HSE06 run on Hf2Ti2P5 (space group C2/m) (remark: doubtful: it includes the strain energy of another functional's geometry) finished: heat of formation = -1.08 eV per atom
PET-OMat-S (machine-learned potential) run on NbAu (space group P4/mmm) finished: heat of formation = -0.13 eV per atom
PBEsol run on Zr3TiPd12 (space group P-3m1) finished: heat of formation = -0.81 eV per atom
MACE-MPA-0 (machine-learned potential) run on InAlSb2 (space group Cm) finished: heat of formation = 0.04 eV per atom
LDA run on Mn5BeTe6 (space group Cm) (remark: not the ground state; doubtful: it includes the strain energy of another functional's geometry) finished: heat of formation = 0.39 eV per atom
r2SCAN run on Mn3B2 (space group P4/mbm) (remark: doubtful: it includes the strain energy of another functional's geometry) finished: heat of formation = -0.28 eV per atom
HSE06 run on Co3Pt2Ni4 (space group C2/m) (remark: doubtful: it includes the strain energy of another functional's geometry) finished: heat of formation = -0.20 eV per atom
SevenNet-l3i5 (machine-learned potential) run on IrNi3B2 (space group C2/m) (remark: doubtful: it relaxed to a cell whose proportions differ from the given one's by over 8%) finished: heat of formation = -0.24 eV per atom
r2SCAN run on Ag2Ga2SeTe3 (space group C2) finished: heat of formation = -0.38 eV per atom
r2SCAN+D3(BJ)+SOC run on SnGe3C2 (space group P3m1) (remark: doubtful: it includes the strain energy of another functional's geometry) finished: heat of formation = 0.62 eV per atom
LDA run on CdHg4SSe4 (space group Imm2) (remark: doubtful: it includes the strain energy of another functional's geometry) finished: heat of formation = -0.29 eV per atom
MS1 run on Ti4C3Ge MAX phase (remark: doubtful: it includes the strain energy of another functional's geometry) finished: heat of formation = -0.90 eV per atom
optB86b-vdW run on SnGeTe2 (space group Cm) (remark: doubtful: it includes the strain energy of another functional's geometry) finished: heat of formation = -0.22 eV per atom
HSE06 run on Ag2GeS3 (space group Cmc2_1) finished: heat of formation = -0.31 eV per atom; vs measured: formation enthalpy -198 kJ/mol, or -0.342 eV/atom (298 K, EMF)
r2SCAN+D3(BJ) run on Nb4AlC2As (space group P-6m2) finished: heat of formation = -0.69 eV per atom
HSE06 run on ZnHg2Te3 (space group Cmc2_1) (remark: doubtful: it includes the strain energy of another functional's geometry) finished: heat of formation = -0.38 eV per atom
HSE06 run on Ag3Al (space group P-6m2) (remark: doubtful: it includes the strain energy of another functional's geometry) finished: heat of formation = -0.03 eV per atom
MACE-MPA-0 (machine-learned potential) run on Ti4W4Co4NiPt3 (space group Immm) finished: heat of formation = -0.27 eV per atom
MACE-MPA-0 (machine-learned potential) run on LaBiO4 (space group C2/c) finished: heat of formation = -2.16 eV per atom
HSE06 run on SrGaTaO5 (space group C2/c) finished: heat of formation = -2.80 eV per atom
HSE06 run on Sc4ZrRh5 (space group P4/mmm) (remark: doubtful: it includes the strain energy of another functional's geometry) finished: heat of formation = -1.20 eV per atom
PBEsol run on ZrIrSn (space group Pnma) finished: heat of formation = -0.64 eV per atom
PBEsol run on Al5P4As (space group Cm) finished: heat of formation = -0.55 eV per atom
BEEF-vdW run on V9Te2Se6 (space group P1) (remark: doubtful: it includes the strain energy of another functional's geometry) finished: heat of formation = -0.49 eV per atom